DFT results

Within r2SCAN+rVV10, the band of the skeletal bend at CH bonded to two C (mixed with the C-C stretch of CH bonded to two C; skeletal bend at C bonded to two C and Si; the higher in wavenumber of 2 such; one mode per cell) at the reacting site after the step O-H* + SiPh(OMe)3 → O-SiPh(OMe)2* + MeOH on alpha-cristobalite SiO2 (101) surface carrying 4.9 × 10¹⁴ single silanols/cm² (1.6 nm² cell) (remark: the product may have lower forms) is found to have a relative weight of the specified vibration in the band of 47 %.